Calculated properties

| Crystal | Symmetry | System | Method | Remark | Surface energy [J/m²] |
|---|---|---|---|---|---|
| BaHgS2 | Pmc2_1 | (010) facet | r²SCAN+rVV10 | - | 0.6 |
| LiTb4Ni | Cmc2_1 | (001) facet | DFT (r2SCAN) | - | 0.7 |
| YAgCdF6 | P-6 | (11-20) facet | DFT (r2SCAN) | - | 0.6 |
| Zr5Al13Ge2 | I4/m | (132) surface | DFT (r2SCAN) | - | 1.5 |
| Fe6AlGe | P-6m2 | (0001) facet | DFT (r2SCAN) | - | 1.8 |
| CdHf2Zr2N3 | P6_3/mmc | (10-10) facet | DFT (r2SCAN) | - | 1.9 |
| NaLi2Sb | Fm-3m | (110) facet | r²SCAN+rVV10 | - | 0.6 |
| Ag3Pb2Ge3P6 | I-43m | (110) facet | DFT (r2SCAN) | - | 0.8 |
| Sr16Bi7PdPtSc7O48 | P1 | (111) facet | DFT (r2SCAN) | may be polar | 1.3 |
| Ag15Ge2P15N32 | P1 | (100) facet | DFT (r2SCAN) | may be polar | 1.4 |
| BaW6O12 | R-3 | (10-11) facet | DFT (r2SCAN) | - | 0.8 |
| ZrSn2 | Fddd | (100) facet | DFT (r2SCAN) | - | 1.1 |
| OsBeSi | P3_112 | (2-1-11) facet | DFT (r2SCAN) | - | 2.5 |
| CsLa2YTe4 | R-3m | (0001) facet, another cut | r²SCAN+rVV10 | - | 0.6 |
| Ni3Mn3V4O16 | R32 | (11-23) surface | r²SCAN+U | - | 1.0 |
| MgPtCd | F-43m | (110) facet | DFT (r2SCAN) | - | 0.9 |